First-principles data

- a-CaMgSi$_{2}$O$_{6}$, reaction Mg-O + H2O → Mg-OH + H-O of one molecule with one Mg-O bond, at one 2.01 Å bond picked as typical, with the attacked Mg bonded to 6 O, and the leaving O to 1 Si, 2 Mg and 1 Ca at angles of 100°, 110° and 126° to the bond, in the product: r2SCAN+rVV10 (remark: a learned potential made the glass; other bonds change too; the attacked bond doesn't fully break) distance between the attacked Mg and the leaving O 2.04 Å, internuclear distance r between the attacked magnesium and the oxygen of the attacking molecule 1.97 Å, distance between the O of the molecule and the transferred H 3.54 Å, internuclear distance r from the migrating H to the leaving-group O 1.01 Å
- a-MgAl$_{2}$O$_{4}$, reaction Mg-O + H2O → Mg-OH + H-O of one molecule with one Mg-O bond, at one 2.27 Å bond picked for a low transition state, with the attacked Mg bonded to 5 O, and the leaving O to 2 Al and 2 Mg at angles of 86°, 89° and 127° to the bond, with the molecule beside it, before it reacts: r2SCAN+rVV10 (remark: a learned potential made the glass; other bonds change too) distance between the attacked Mg and the leaving O 3.13 Å, internuclear distance r between the attacked magnesium and the oxygen of the attacking molecule 2.04 Å, distance between the O of the molecule and the transferred H 1.06 Å, internuclear distance r from the migrating H to the leaving-group O 1.49 Å